First-principles data

amorphous InZnO_x (In/Zn = 1/2), In atom (bonded to 5 O; 2.91 Å from the defect) at interstitial H (charge -1; as H on metal; nearest metals Zn at 1.7 Å, Zn at 1.8 Å, In at 2.9 Å, Zn at 3.0 Å and Zn at 3.2 Å) by LAK on r2SCAN geometries (remark: such values missed their lab check, which had only other elements; a learned potential made the glass; usually not the lowest form at this charge) -> indium-115 quadrupolar coupling C_Q -179 MHz
amorphous InGaZnO_x (In/Ga/Zn molar ratio 3/2/1), In atom (bonded to 6 O at 2.05 to 2.40 Å), quenched sample no. 4, free of defects by DFT-r2SCAN (remark: such values missed their lab check, which had only other elements; a learned potential made the glass) -> indium-115 quadrupolar coupling C_Q -236 MHz, asymmetry parameter η of the electric field gradient tensor 0.70
amorphous In-Ga-Zn oxide (In:Ga:Zn = 3:1:1), In atom (bonded to 5 O; 3.65 Å from the defect) at interstitial H (charge -1; as a hydroxyl; nearest metals In at 2.7 Å, In at 2.7 Å, In at 2.7 Å, In at 2.8 Å and Ga at 3.1 Å) by HSE06 on r2SCAN geometries (remark: such values missed their lab check, which had only other elements; a learned potential made the glass; metals trap two of the electrons, and in HSE06 such forms are almost never as stable as charge +1; includes a lasting rearrangement of the glass) -> indium-115 quadrupolar coupling C_Q 122 MHz
InGaZnO4 in a low-density amorphous state at 5.24 g/cm³, In atom (bonded to 6 O; 3.45 Å from the defect) at an O vacancy with one H 2.5 Å away (charge -1; as H on metal; the missing O was bonded to 2 In and 2 Zn; the metals nearest to the vacant site are In at 1.7 Å, Zn at 1.8 Å, In at 2.1 Å, Zn at 2.3 Å and Ga at 3.4 Å) by LAK on r2SCAN geometries (remark: such values missed their lab check, which had only other elements; a learned potential made the glass; it may ionize in a larger cell; metals trap two of the electrons, and in HSE06 such forms are almost never as stable as charge +1; the sign means little, as η is near 1) -> indium-115 quadrupolar coupling C_Q 99 MHz
amorphous InGaZnO_x (In/Ga/Zn molar ratio 2/1/2), In atom (bonded to 5 O at 2.06 to 2.23 Å), quenched sample no. 5, free of defects by DFT-r2SCAN (remark: such values missed their lab check, which had only other elements; a learned potential made the glass) -> indium-115 quadrupolar coupling C_Q 273 MHz, asymmetry parameter η of the electric field gradient tensor 0.80
amorphous InZnO_x (In/Zn = 1/3), In atom (bonded to 5 O; 3.33 Å from the defect) (the lower in coupling of 2 such) at an O vacancy holding two H (charge 0; as two H on metals; the missing O was bonded to 1 In and 3 Zn; nearest metals In at 2.0 Å, Zn at 2.1 Å, Zn at 2.1 Å, Zn at 2.3 Å and In at 3.3 Å) by HSE06 on r2SCAN geometries (remark: such values missed their lab check, which had only other elements; a learned potential made the glass) -> indium-115 quadrupolar coupling C_Q 110 MHz
amorphous In-Ga-Zn oxide (In:Ga:Zn = 3:1:2), In atom (bonded to 6 O; 3.85 Å from the defect) at an O vacancy holding one H (charge -1; as H on metal; the missing O was bonded to 1 In and 2 Zn; nearest metals Zn at 1.8 Å, Zn at 2.0 Å, In at 2.1 Å, In at 3.3 Å and Ga at 3.4 Å) by HSE06 on r2SCAN geometries (remark: such values missed their lab check, which had only other elements; a learned potential made the glass; it may ionize in a larger cell; metals trap two of the electrons, and in HSE06 such forms are almost never as stable as charge +1) -> indium-115 quadrupolar coupling C_Q -203 MHz
amorphous InZnO_x (In/Zn = 2/1), In atom (bonded to 6 O; 3.58 Å from the defect) at an O vacancy with one H 3.7 Å away (charge -1; as H on metal; the missing O was bonded to 1 In and 2 Zn; the metals nearest to the vacant site are Zn at 1.7 Å, In at 1.8 Å, Zn at 1.8 Å, Zn at 3.0 Å and In at 3.4 Å) by LAK on r2SCAN geometries (remark: such values missed their lab check, which had only other elements; a learned potential made the glass; it may ionize in a larger cell; metals trap two of the electrons, and in HSE06 such forms are almost never as stable as charge +1) -> indium-115 quadrupolar coupling C_Q -150 MHz
amorphous InGaZnO_x (In/Ga/Zn molar ratio 5/1/3), In atom (bonded to 6 O at 2.11 to 2.27 Å), quenched sample no. 6, free of defects by DFT-r2SCAN (remark: such values missed their lab check, which had only other elements; a learned potential made the glass) -> indium-115 quadrupolar coupling C_Q -170 MHz, asymmetry parameter η of the electric field gradient tensor 0.72
amorphous InGaO_x (In/Ga = 1/1), In atom (bonded to 5 O; 3.71 Å from the defect) at an O vacancy (charge +2; the missing O was bonded to 3 Ga; nearest metals Ga at 2.0 Å, Ga at 2.2 Å, Ga at 2.3 Å, Ga at 3.2 Å and In at 3.5 Å) by LAK on r2SCAN geometries (remark: such values missed their lab check, which had only other elements; a learned potential made the glass) -> indium-115 quadrupolar coupling C_Q 190 MHz
amorphous InGaO_x (In/Ga = 3/1), In atom (bonded to 6 O; 3.94 Å from the defect) at an O vacancy (charge 0; the missing O was bonded to 3 In and 1 Ga; nearest metals In at 1.5 Å, In at 2.4 Å, Ga at 2.5 Å, In at 2.6 Å and In at 2.8 Å) by HSE06 on r2SCAN geometries (remark: such values missed their lab check, which had only other elements; a learned potential made the glass; it may ionize in a larger cell; includes a lasting rearrangement of the glass) -> indium-115 quadrupolar coupling C_Q 183 MHz
amorphous InGaO_x (In/Ga = 2/1), In atom (bonded to 5 O; to 6 O without the defect; 1.98 Å from the defect) at an O vacancy with one H 4.3 Å away (charge -1; as H on metal; the missing O was bonded to 2 In and 1 Ga; the metals nearest to the vacant site are In at 1.8 Å, In at 2.0 Å, In at 2.2 Å, In at 2.3 Å and In at 3.8 Å) by DFT-r2SCAN (remark: such values missed their lab check, which had only other elements; a learned potential made the glass; it may ionize in a larger cell; metals trap two of the electrons, and in HSE06 such forms are almost never as stable as charge +1) -> indium-115 quadrupolar coupling C_Q -159 MHz, asymmetry parameter η of the electric field gradient tensor 0.43